## Mo2V2S5Se3 (space group P1), Sb substituting for Mo (next to 3 S and 3 Se), 1 in 4
HSE06+D3(BJ) results
remark: doubtful: the cell isn't fully relaxed
DOS near EF (about ±0.4 eV): 0.259 states/eV per atom

## Ta3NbC2N2 (space group P3m1), neutral C-on-N antisite (next to 4 Ta), 32-atom cell
r²SCAN results
DOS near EF (about ±0.4 eV): 0.536 states/eV per atom

## La2PdCu3Al4 (space group C222)
PBEsol results
DOS near EF (about ±0.4 eV): 0.670 states/eV per atom

## B2 InYb
r²SCAN results
remark: doubtful: the average over energy may be far from the value at the Fermi level itself, and can even change the other way
DOS near EF (about ±0.4 eV): 5.383 states/eV per atom

## Hf3Pd2CuZn3 (space group P-62m), In substituting for Zn, 16.7% In
TM results
DOS near EF (about ±0.4 eV): 0.569 states/eV per atom

## Rh3Ir (space group Pmmm, no. 47)
optPBE-vdW results
DOS near EF (about ±0.4 eV): 1.258 states/eV per atom

## CuPt2 (space group I4_1/amd, no. 141)
HSEsol+SOC results
remark: doubtful
DOS near EF (about ±0.4 eV): 0.316 states/eV per atom

## Sn12LaCa3 (space group P4/mmm, no. 123), La_Ca^× center (site 1 of 2), 32-atom supercell
OFR2 results
DOS near EF (about ±0.4 eV): 0.472 states/eV per atom

## Fe2Y2CSi2 (space group C2/m, no. 12)
LDA results
DOS near EF (about ±0.4 eV): 0.492 states/eV per atom

## copper sesquioxide (space group Cmmm, no. 65)
LDA results
DOS near EF (about ±0.4 eV): 0.684 states/eV per atom
maximum site-projected spin moment: 0.000 μ_B

## Ca8As5S (space group I-4, no. 82), Al_As center (site 2 of 2), 1 in every 10 substituted
r²SCAN results
DOS near EF (about ±0.4 eV): 0.049 states/eV per atom

## Ni2PtSi3 (space group R3m, no. 160), Si_Pt^× center, 24-atom supercell
rev-vdW-DF2 results
DOS near EF (about ±0.4 eV): 0.377 states/eV per atom